Computed values

Mg₄Rb₂KCsSb₄ in I4mm, no. 107 / PBEsol+D3(BJ) / electron effective mass: 0.25 m0
HfZnCu₂S₄ in I4̄2m, no. 121 / TASK (remark: doubtful) / electron effective mass: 0.70 m0
ZnSiN₂ in I4̄2d, no. 122 / SOGGA / electron effective mass: 0.37 m0
CaRbCsI₄ in I4mm, no. 107 / rSCAN / electron effective mass: 0.62 m0
VLiNaKTe₄ in I4̄, no. 82 / PBEsol / electron effective mass: 0.60 m0
LuAlWO6 in P312 / PBEsol / electron effective mass: 1.10 m0
Li₄Rb₂PSb in Pmm2, no. 25 / r2SCAN / electron effective mass: 0.28 m0
TlY₂CsTe₄ in P6̄m2, no. 187 / r2SCAN / electron effective mass: 0.56 m0
Hf₃S₃Se₂Te in R3, no. 146 / rVV10 / electron effective mass: 0.56 m0
Au₂SiSe₃ in Cmc2₁, no. 36 / rVV10 (remark: doubtful: it relaxed to a cell whose proportions differ from the given one's by over 8%) / electron effective mass: 0.34 m0
Ga₂InS₂Se in Cm, no. 8 / LDA / electron effective mass: 0.26 m0
ZnAu₂SiTe₄ in I4̄2m, no. 121 / MGGAC / electron effective mass: 0.09 m0
AuCaSrSb in F4̄3m, no. 216 / r2SCAN / electron effective mass: 0.17 m0
CdBe₃S₃Se in R3m, no. 160 / r2SCAN / electron effective mass: 0.40 m0
BaSr2CaO4 in Cmmm / TPSS / electron effective mass: 0.54 m0
Hg₆S₅Se in C222, no. 21 / LMBJ / electron effective mass: 0.07 m0
GaLuO₃ in Imma, no. 74 / r2SCAN / electron effective mass: 0.39 m0
BaH2CdO2Cl2 in P3m1 / TPSS / electron effective mass: 0.48 m0
K₂TeO₄ in I4/mmm, no. 139 / LAK / electron effective mass: 0.58 m0
SnRbAs in P3m1, no. 156 / HSE06 / electron effective mass: 0.10 m0
Mg2TiGeO6 in C2/m / SCAN+rVV10 (remark: doubtful) / electron effective mass: 1.26 m0
In₂CaSe₄ in I422, no. 97 / LDA (remark: doubtful) / electron effective mass: 0.32 m0
Mg₃Hg₂S₃Te₂ in R3m, no. 160 / HISS / electron effective mass: 0.17 m0
Bi₄Mg₄RbCs₃ in I4mm, no. 107 / r2SCAN / electron effective mass: 0.11 m0